Ta4Nb (I4/m)
functional: hybrid DFT (HSE06)
calculated band gap: 0.00 eV

W$_4$VNb$_5$ (101) surface (P4/mmm, no. 123), 12.5 Å film
functional: HISS
calculated band gap: 0.00 eV

Tl$_2$CaBr$_4$ (100) surface (C2/m, no. 12), 18.3 Å film
functional: hybrid DFT (HSE06)
calculated band gap: 4.29 eV

Zr2SSe3 (P-1)
functional: rev-vdW-DF2
calculated band gap: 0.25 eV

inverse Heusler AlCoFe$_2$ (110) surface, 8.0 Å film
functional: HISS
calculated band gap: 0.00 eV

CaSr$_2$I$_6$ (C2/m, no. 12), atomically thin sheet, 1 layer
functional: r²SCAN+D3(BJ)
calculated band gap: 4.59 eV

Bi$_3$SnAsS$_7$ (Cm, no. 8)
functional: hybrid DFT (HSE06)
calculated band gap: 0.22 eV

LaYBi (P4/nmm), (100) surface, 4.6 Å film
functional: DFT (r2SCAN)
calculated band gap: 0.00 eV

Ni$_3$PdFe (100) surface (P$\bar{1}$, no. 2), 8.2 Å film
functional: HSE12s
calculated band gap: 0.00 eV

Ag$_5$Pd (100) surface (Cmmm, no. 65), 8.1 Å film
functional: HSE12
calculated band gap: 0.00 eV

RuSeTe (001) surface (P2$_1$3, no. 198), 9.2 Å film
functional: HISS
calculated band gap: 1.78 eV

Al$_3$CuCoRhHf$_3$ (P$\bar{6}$, no. 174)
functional: v2-sregTM
calculated band gap: 0.00 eV